First-principles data

In-Ga-Zn oxide (amorphous, 2:1:3 metal atomic ratio), O atom (bonded to 4 Zn; 3.23 Å from the defect) at an O vacancy holding one H (charge -1; as H on metal; the missing O was bonded to 1 In, 2 Ga and 1 Zn; nearest metals Ga at 1.3 Å, In at 1.7 Å, Zn at 2.7 Å, Ga at 3.1 Å and Zn at 3.3 Å); LAK on r2SCAN geometries (remark: such values missed their lab check; a learned potential made the glass; metals trap two of the electrons, and in HSE06 such forms are almost never as stable as charge +1); ¹⁷O quadrupole coupling C_Q (eQV_zz/h) 2.39 MHz
a-InGaZnO<sub>4</sub> with 6.9 OH/nm², reaction O-SiH3* + H2O → O-SiH2(OH)* + H2 (co-reactant's ligand exchange; following O-H* + SiH3(NiPr2) → O-SiH3* + HNiPr2; the grafted Si is bonded to one O of the surface), lateral cell area of 1.16 nm²; transition-state theory on HSE06-D3(BJ)//r2SCAN+rVV10 (remark: r2SCAN+rVV10 missed its lab check on barriers; a higher saddle may lie on the way; one patch of a glass that a learned potential made; the barrier may be largely the molecule's release from another site); log10 of the rate coefficient in s⁻¹ for crossing the barrier out of the adsorbed state at 400 °C 1.7
reaction step from Al(CH<sub>3</sub>)<sub>3</sub>F* and MoF<sub>5</sub>* to Al(CH<sub>3</sub>)<sub>2</sub>F* and Mo(CH<sub>3</sub>)F<sub>5</sub>* on the Mo(321) facet; r2SCAN+rVV10//rev-vdW-DF2 (remark: this method puts whole depositions too far uphill; a bond is so stretched that an adsorbate may be little more than its pieces); reaction energy with each species adsorbed separately 0.25 eV
In-Ga-Zn oxide (amorphous, 1:1:2 metal atomic ratio), Ga atom (neighbours O at 1.80, 1.84 and 1.86 Å; H at 1.60 Å; nearest metal In at 2.83 Å; 1.6 Å from the defect) at an O vacancy holding one H (charge +1; as H on metal; the missing O was bonded to 2 Ga and 1 Zn; nearest metals Ga at 1.7 Å, Ga at 1.9 Å, Zn at 2.0 Å, In at 3.2 Å and Zn at 3.4 Å); r²SCAN (remark: not checked against measurements; a learned potential made the glass; without the cell's charged background, about 0.2 eV higher per unit of positive charge; with the core hole its sign may differ); initial-state gallium 1s core-electron binding energy minus its mean value in the film without defects 0.39 eV; defect-induced initial-state shift in the Ga 1s binding energy of the same atom 0.67 eV
rutile TiO<sub>2</sub> codoped with 1 Er_Ti and 1 F_O per 8 f.u., space group Cm, lowest-energy configuration sampled, fully relaxed at zero pressure, a ≤ b in the parent rutile frame; PBEsol on r2SCAN+rVV10 geometries (remark: not checked against measurements); site-averaged aa component of the O Born effective charge tensor -2.86 e; average Born effective charge of O along the b axis -2.86 e; mean O Born charge Z* parallel to the c axis -3.36 e; site-averaged aa component of the F Born effective charge tensor -1.62 e; average Born effective charge of F along the b axis -1.62 e; mean F Born charge Z* parallel to the c axis -1.85 e
Ru(0001) (clean surface), reaction [C4H4S]* + Ru(tmm)(CO)3 → [C4H4S]Ru(tmm)(CO)2* + CO (Ru(tmm)(CO)3 = tricarbonyl(trimethylenemethane)ruthenium) at a full inhibitor layer of thiophene (bound by thiophene → C4H4S*; 2.5 per nm²), less one molecule per cell,, slab cell with a surface area of 1.57 nm²; r2SCAN+rVV10; Bader charge of the reacting S atom at the transition state -0.18 e; Bader charge of the reacting Ru atom at the transition state 0.73 e; Bader charge of the reacting C atom at the transition state 0.73 e
bare Cu(111), tricarbonyl(trimethylenemethane)ruthenium adsorbed on a full inhibitor layer of benzotriazole (bound by benzotriazole → C6H4N3* + ½ H2; 4.7 per nm²), 1.48 nm² cell; r2SCAN+rVV10; shortest C–H distance between the molecule and an inhibitor (C in the molecule, H in the inhibitor) 2.68 Å; height of the precursor Ru atom above the topmost heavy atom of the undisturbed layer 3.4 Å; net QTAIM (Bader) charge of the adsorbed species -0.01 e
amorphous SiO<sub>2</sub> with a surface fluorine density of 4.1 nm⁻², C atom (in C2H4O; bonded to H, O and C, and to O of the surface) of reacted MeCHO (inserted into a surface Si-O bond), surface coverage 0.69 nm⁻²; PBEsol ΔSCF on r2SCAN+rVV10 geometries (remark: not checked against measurements; one small patch, and a learned potential made the glass; the surface is metastable, as it has a lower form; other products may be lower); core-level C 1s binding-energy shift (relative to C bonded to H, O and C in gaseous MeCHO) 0.32 eV
an isolated pair of neutral Na and W atoms, lowest electronic state found, head-on collision, by centre-of-mass energy; scalar-relativistic r2SCAN (remark: not checked against measurements); minimum approach distance at an energy of 300 eV 0.740 Å; minimum approach distance at an energy of 1000 eV 0.527 Å; minimum approach distance at an energy of 3000 eV 0.3621 Å
NH2 adsorbed on aminated monoclinic HfO2(001), with 3.8 bridging NH2 and 3.8 bridging OH per nm², molecularly adsorbed at 0.95 per nm²; r2SCAN+rVV10 (remark: the surface is metastable, as it has a lower form); total Bader charge summed over the adsorbate atoms, net of nuclear charge -0.18 e; ΔE<sub>vac</sub> on adsorption -0.46 eV; absolute value of the Hirshfeld magnetic moment on the adsorbate 0.66 μ_B
bare W(110) slab, surface W atom (bonded to 10 W, and to O and Mo of the adsorbate; level with the adsorbate-free surface's top heavy atom; one of 3 alike) beside the adsorbed product of the step MoO2Cl* → MoO2* + Cl* (earlier: MoO2Cl2 dissociates at its bond to Cl), surface coverage 0.88 nm⁻²; PBEsol ΔSCF on r2SCAN+rVV10 geometries (remark: its lab check passed, but had no case like this; the product may have lower forms); E<sub>B</sub>(W 4f7/2) (E<sub>F</sub> = 0, calibrated to one experimental line) 31.26 eV; W 4f7/2 CLS relative to the substrate component -0.13 eV
single gas-phase pair of neutral Sn and Hg atoms, most stable electronic state found, E = 0 for the dissociated atoms; scalar-relativistic ωB97M-V (remark: not checked against measurements); E<sub>int</sub> at R = 0.9 Å 527.6 eV; E<sub>int</sub> at R = 1 Å 337.0 eV; E<sub>int</sub> at R = 1.1 Å 220.0 eV; E<sub>int</sub> at R = 1.2 Å 144.4 eV; E<sub>int</sub> at R = 1.3 Å 94.04 eV; E<sub>int</sub> at R = 1.4 Å 61.09 eV
gaseous SiH4, name: silane; CCSD(T)//ωB97X-D3(BJ); vertical ionization potential 12.81 eV
polar o-Hf<sub>0.5</sub>Zr<sub>0.5</sub>O<sub>2</sub> with 12.5% of the cations replaced by Sc and 3.12% of the O sites left vacant as compensation, fully relaxed (zero stress), one Hf<sub>14</sub>Zr<sub>14</sub>Sc<sub>4</sub>O<sub>62</sub> SQS realization, single ferroelectric domain, Voigt axes 1 ∥ long lattice vector and 3 ∥ P counted from fluorite; GGA-PBEsol (remark: not checked against measurements); piezoelectric coefficient d<sub>31</sub> 5.9 pm/V; piezoelectric coefficient d<sub>32</sub> -5.4 pm/V; piezoelectric coefficient d<sub>15</sub> 1.7 pm/V; piezoelectric coefficient d<sub>24</sub> 14.6 pm/V
Rh2 cluster adsorbed on Si(111) with 1 ML H (H to top Si atom ratio of 1:1), lowest-energy configuration found, surface reaction allowed; rev-vdW-DF2 (remark: the same calculation in r2SCAN+rVV10 missed its lab check; it reacts with the surface, and a lower structure may well be missing); binding energy per atom relative to isolated adatoms (positive = bound) 0.08 eV; E/atom above the bulk metal 1.21 eV; binding energy per atom relative to free atoms (positive = bound) 4.90 eV
the gas-phase dissociative ionization e⁻ + GeHBr → GeH⁺ + Br + 2 e⁻; PBE0-D3(BJ)//ωB97X-D3(BJ) (remark: not checked against measurements); thermochemical threshold E<sub>th</sub>(0 K) 11.34 eV
β-Si3N4(0001) with 6.0 NH2 and 6.0 NH per nm², surface N atom (bonded to 2 H and Si, and to In of the adsorbate; donating 2 H bonds to N; 0.1 Å below the adsorbate-free surface's top heavy atom) beside intact adsorbed InCl3, coverage 0.67 per nm²; PBEsol ΔSCF on r2SCAN+rVV10 geometries (remark: its lab check passed, but had no case like this); N 1s BE (vs. E<sub>vac</sub> of the adsorbate-free surface, one-point calibration to experiment) 402.82 eV; N 1s CLS relative to the substrate component 2.27 eV
tetragonal MoSi<sub>2</sub> in #139, C11b phase, strained along the (001) normal, no lateral cell relaxation; r²SCAN (remark: not checked against measurements; in r2SCAN an instability sets in before the peak); theoretical strength in uniaxial strain, taken at the first true-stress peak 37.9 GPa; critical engineering strain ε<sub>c</sub> at peak tensile stress 18 %; ideal-strength-to-longitudinal-modulus ratio (σ<sub>ideal</sub>/M) 0.070
the aqueous cleavage of the Si-Si bond of Si(SiH3)F2-SiH3 (a cluster model of silicon) by OH⁻ with N(CH3)4⁺, 3 further explicit waters, etchant at 1 mol/L, its parts already together, associative path; PBE0-D3(BJ)/SMD//B3LYP-D4 (remark: this method missed its lab check; the change with temperature is unreliable); log10 of the per-bond transition state theory rate in s⁻¹ at 80 °C with 1 M preformed etchant complex 6.8
In-Ga-Zn oxide (amorphous, 3:1:1 metal atomic ratio), O atom (bonded to 1 In, 1 Ga and 2 Zn; 3.83 Å from the defect) at interstitial H (charge -1; as H on metal; nearest metals In at 1.8 Å, Zn at 1.9 Å, Ga at 2.7 Å, In at 2.9 Å and In at 3.3 Å); HSE06 on r2SCAN geometries (remark: such values missed their lab check; a learned potential made the glass; usually not the lowest form at this charge; the sign means little, as η is near 1); ¹⁷O quadrupole coupling C_Q (eQV_zz/h) 1.86 MHz
4H-SiC(0001) surface with each topmost Si atom terminated by one OH group, band of the O-H stretch of hydrogen-bonded OH bonded to Si (one mode per cell) at the reacting site after the step O-H* + SiMe3(NMe2) → O-SiMe3* + HNMe2, A<sub>cell</sub> = 1.0 nm²; GGA-PBEsol (remark: not checked against measurements; an idealized termination; the product may have lower forms; rough, from few k-points); IR intensity per cell summed over both in-plane directions 340 km/mol
a-Al<sub>2</sub>O<sub>3</sub> (7.2 OH/nm²), reaction O-H* + MoOCl4 → O-MoOCl3* + HCl at a full inhibitor layer of (dimethylamino)trimethylsilane (bound by SiMe3(NMe2) + H* → SiC3H9* + C2H7N; 2.7 per nm²), less one molecule per cell,, slab cell with a surface area of 1.11 nm²; r2SCAN+rVV10 (remark: one patch of a glass that a learned potential made; the slab has a lower form); Bader charge of the reacting O atom at the transition state -1.19 e; Bader charge of the reacting H atom at the transition state 0.50 e; Bader charge of the reacting Mo atom at the transition state 2.51 e; Bader charge of the reacting Cl atom at the transition state -0.55 e
H2O impurity (one molecule, intact or as two OH) in amorphous 1:1:4 In-Ga-Zn oxide, charge 0, as two hydroxyls, with O bonded to Zn at 2.11 Å, In at 2.26 Å, and O bonded to Zn at 1.97 Å, Zn at 2.08 Å, Zn at 2.18 Å; r²SCAN (remark: a learned potential made the glass); highest harmonic frequency from a partial Hessian of the defect atoms only 3577 cm^-1; average net Bader charge on that O -1.29 e
anatase TiO2 with 4 Ga for Ti and 2 O vacancies in 8 formula units, lowest arrangement found, stress-free, space group P1, the ideal anatase cell's axes a ≤ b; GGA-PBEsol (remark: the same calculation in PBEsol on the r2SCAN+rVV10 structure missed its lab check; the anatase cell is probably only metastable; the anatase cell is partly reconstructed); aa component of the electronic dielectric tensor 4.72; relative permittivity at optical frequencies for E ∥ b 4.90; optical permittivity ε<sub>∞</sub> along c 5.21
In-Ga-Zn oxide (amorphous, 4:2:3 metal atomic ratio), O atom (bonded to 2 In and 1 Ga; 2.56 Å from the defect) at an O vacancy (charge +2; the missing O was bonded to 2 In and 2 Ga; nearest metals Ga at 2.3 Å, In at 2.3 Å, Ga at 2.6 Å, In at 2.6 Å and In at 3.4 Å); r²SCAN (remark: not checked against measurements; a learned potential made the glass; without the cell's charged background, about 0.2 eV higher per unit of positive charge; with the core hole its sign may differ); initial-state oxygen 1s core-electron binding energy minus its mean value in the film without defects 0.54 eV; defect-induced initial-state shift in the O 1s binding energy of the same atom 0.40 eV
the gas-phase reaction YCp3 + HF → YCp2F + CpH; transition-state theory on r2SCAN-D4//PBE0-D3(BJ) (remark: not checked against measurements; the saddle lies below the separated products; the reactants first form a complex; the barrier from the reactants' complex may be much higher; at the collision or kT/h limit); log10 of the effective first-order rate constant in s⁻¹ for 100 Pa of coreactant at 200 °C 6.9; log10 of the effective first-order rate constant in s⁻¹ for 100 Pa of coreactant at 300 °C 6.9; log10 of the effective first-order rate constant in s⁻¹ for 100 Pa of coreactant at 400 °C 6.9
monoclinic HfZrO<sub>4</sub> in #7, O<sub>i</sub>, polar orthorhombic phase, Hf and Zr in alternate (001) planes, charge -1, spin 1/2, about C1 symmetry, nucleus: Hf with 7 O at 2.06 to 2.22 Å, 2.07 Å from the atom with the most spin; PBEsol on HSE06 geometries (remark: this charge is never the stable one; the isotropic part lacks core polarization); isotropic hyperfine coupling constant of ¹⁷⁷Hf -7.28 MHz; ¹⁷⁷Hf anisotropic hyperfine parameter b (A∥ = a + 2b) -0.33 MHz
Si dangling bond bonded to two C atoms and one N atom near the interface between nitrided SiO<sub>2</sub> and 4H-SiC(11-20), 0.6 Å into the 4H-SiC from interface 1, total charge 0, reaction: Si-H + NH3 → Si-NH2 + H2; r2SCAN + transition-state theory with a kT/h prefactor (remark: one path at one site in one model; not checked against measurements); log10 of the ZPE-corrected forward rate constant in s⁻¹ at 125 °C -31.0; log10 of the ZPE-corrected forward rate constant in s⁻¹ at 400 °C -12.9; log10 k<sub>r</sub> (s⁻¹, ZPE-corrected, T = 125 °C) -42.1; log10 k<sub>r</sub> (s⁻¹, ZPE-corrected, T = 400 °C) -19.4
orthorhombic Ni<sub>5</sub>Al<sub>3</sub> in #65, Ni<sub>i</sub>, with b the longer of the a and b axes; r²SCAN (remark: this method missed its lab check on diffusion in compounds); defect formation energy plus migration barrier along the c axis, stoichiometric crystal at 300 °C 4.26 eV
amorphous SiO2 with one OH group to six Si (modelled as Si36O75H6), reaction Si-O + HCl → Si-Cl + H-O of one molecule with one Si-O bond, at one 1.61 Å bond picked for a low product, with the attacked Si bonded to 4 O, and the leaving O to 2 Si at an angle of 141° to the bond, in the product; r2SCAN+rVV10 (remark: the glass is a bond-switching model); net atomic charge on the attacked Si (Bader) 3.20 e; Bader charge of the leaving oxygen -1.49 e; net Bader charge on the reacting molecule's Cl -0.76 e; Bader charge of the transferred hydrogen 0.67 e
the gas-phase dissociation HfCl4(AsH3) → HfCl3(AsH3) + Cl; r2SCAN-D4//ωB97X-D3(BJ) (remark: not checked against measurements); dissociation energy at 0 K 5.10 eV
the gas-phase dissociative electron attachment e⁻ + SiBr3 → SiBr2 + Br⁻; r2SCAN-D4//ωB97X-D3(BJ) (remark: not checked against measurements); thermochemical threshold E<sub>th</sub>(0 K) -0.84 eV